According to r2SCAN+rVV10, a substrate-free film of 5 cation planes cleaved parallel to (111) from a rhombohedral HfO2 crystal (R3) (indexed on a 5.1 × 5.1 × 5.1 Å cell, with 2 × (O replaced by NH) on each face per 44 Å² cell, faces named by its polarization as cut) (remark: not checked against measurements; the film left that phase as it relaxed, and what it became depends on the search) has an area-normalized excess energy ΔE/2A (average of both faces, relative to the crystal and free NH3 and H2O at 0 K) of 1.987 J/m^2 and a ΔE vs. bulk m-phase (P21/c) and free NH3 and H2O at 0 K of 735.4 meV per cation.